First-principles data

- O3RuSr (I4/mcm, no. 140), uniaxial [001] strain of +1%: r²SCAN mean transverse strain -0.303 %
- AlLu (Pm-3m, no. 221), uniaxial [001] strain of -1.6%: r²SCAN (remark: doubtful) mean transverse strain 0.657 %
- Cd3Te5Zn2 (R3m, no. 160), uniaxial [11-20] strain of -1.5%: HSE mean transverse strain 0.450 %
- Hf4TiS6Se4 (P3m1), -0.5% uniaxial strain along [1-100]: r2SCAN+D3(BJ) mean transverse strain 0.093 %
- HTeY (P-6m2, no. 187), uniaxial [0001] strain of -1.2%: r²SCAN mean transverse strain 0.261 %
- GaAl2PAs2 (I-4m2), +2% uniaxial strain along [001]: r²SCAN mean transverse strain -0.611 %
- In5N4P (R3m), -1.5% uniaxial strain along [0001]: r²SCAN mean transverse strain 0.404 %
- InPS4 (I-4, no. 82), uniaxial [001] strain of +0.5%: r²SCAN mean transverse strain -0.237 %
- Au2Pt3Rh3Zn4 (I4/mmm, no. 139), uniaxial [001] strain of -1.6%: r²SCAN mean transverse strain 0.755 %
- ScGaN2 (R-3m), +1% uniaxial strain along [0001]: r²SCAN mean transverse strain -0.171 %
- delafossite PdCoO2 (R-3m), +1.5% uniaxial strain along [0001]: r²SCAN mean transverse strain -0.411 %
- Bi2GeTe4 (R-3m, no. 166), uniaxial [1-100] strain of -0.75%: r2SCAN+rVV10 mean transverse strain 0.244 %
- Na2P2Th (P-3m1, no. 164), uniaxial [0001] strain of +3%: r²SCAN mean transverse strain -0.541 %
- In3NAsSb (P3m1), -1% uniaxial strain along [1-100]: r²SCAN mean transverse strain 0.344 %
- CeFeGe3 (I4mm, no. 107), uniaxial [001] strain of +2%: r²SCAN mean transverse strain -0.465 %
- BiCa2OSbSr2 (I4mm, no. 107), uniaxial [001] strain of +1%: r²SCAN mean transverse strain -0.177 %
- In2PbSn (I-4m2, no. 119), uniaxial [010] strain of -2%: r²SCAN mean transverse strain 0.818 %
- corundum-type O3V2, uniaxial [0001] strain of +0.8%: r²SCAN mean transverse strain -0.279 %
- CdSe (R3m, no. 160), uniaxial [1-100] strain of -2%: HSE mean transverse strain 0.694 %
- monoclinic AlNbO4, uniaxial [010] strain of +1.5%: r²SCAN mean transverse strain -0.380 %
- hexagonal La2O3 (P-3m1), +1% uniaxial strain along [1-100]: r²SCAN mean transverse strain -0.414 %
- MgS2Zn (P3m1, no. 156), uniaxial [1-100] strain of +2%: r²SCAN mean transverse strain -0.621 %
- TiSi3C4 (P3m1), +0.8% uniaxial strain along [1-100]: r²SCAN mean transverse strain -0.138 %
- LuAuGe (P63mc), -2% uniaxial strain along [1-100]: GGA-PBEsol mean transverse strain 0.761 %
- tetradymite-type Bi2Te2Se (R-3m), +3% uniaxial strain along [1-100]: r2SCAN+D3(BJ) mean transverse strain -0.980 %
- bct Si (I4/mmm, no. 139), uniaxial [001] strain of +0.75%: r²SCAN mean transverse strain -0.152 %
- HfSiO4 (I41/amd), +1.5% uniaxial strain along [001]: HSE mean transverse strain -0.456 %
- cinnabar-type CdTe (P3121), -0.5% uniaxial strain along [1-100]: r²SCAN mean transverse strain 0.157 %
- C6Mo3Si2Ti (P3m1, no. 156), uniaxial [0001] strain of -0.75%: r²SCAN mean transverse strain 0.238 %
- CGe5Si2 (P3m1, no. 156), uniaxial [11-20] strain of +1.5%: r²SCAN mean transverse strain -0.306 %
- Sc2HfCu (P4/mmm), -1% uniaxial strain along [001]: r²SCAN mean transverse strain 0.321 %
- ILi (P-3m1, no. 164), uniaxial [1-100] strain of -1%: HSE06+D3 mean transverse strain 0.326 %